Simulation summary

With r2SCAN, we obtain for Tl3NbTe4 [I-43m, #217] (temperature: 600, doping: 21) a conductivity mass with 10²¹ electrons per cm³ at 600 K of 1.18 mₑ, a complexity factor with 10²¹ electrons per cm³ at 600 K of 4.0, a peak power factor with electrons at 600 K for 10 fs along the best axis of 52.0 μW/(cm K²), a conductivity mass with 10²¹ holes per cm³ at 600 K of 0.84 mₑ, a complexity factor with 10²¹ holes per cm³ at 600 K of 4.9 and a peak power factor with holes at 600 K for 10 fs along the best axis of 57.1 μW/(cm K²).

Calculations on stannite Cu2ZnSiTe4 with HSE06 yield a volume of 26.9 Å³/atom.

Calculations on Zr12IrSb3 [P1, #1] with r2SCAN yield a density of 7.56 g/cm³, an energy above competing phases of 36 meV/atom, a cohesive energy of 5.74 eV/atom and a states at Fermi level of 0.91 per eV per atom.

With PBEsol, we obtain for Na2CO3 [Cc, #9] an electronic permittivity of 2.37, a lowest optical vibration at Γ of 99 cm⁻¹, a highest vibration at Γ, with the longitudinal shift of 1536 cm⁻¹ and a polar coupling factor 1/ε∞ − 1/ε0 of 0.280.

Calculations on AuCl [Cmme, #67] with HSE06 yield a calculated least direct gap of 2.81 eV.

With a switching path (energies and Berry phases in r2SCAN+D4), we obtain for LiBiTe2 [Fdd2, #43] an ideal switching field of 1.1 MV/cm.

With derived from HSE06 and from r2SCAN's bands fitted to HSE06's (with spin-orbit coupling), we obtain for K2In2SnO6 [C2/m, #12] a calculated band gap with spin-orbit coupling of 3.86 eV.

With r2SCAN+rVV10, we obtain for CsTaB6O12 [R-3c, #167] a formation energy of -2.71 eV/atom.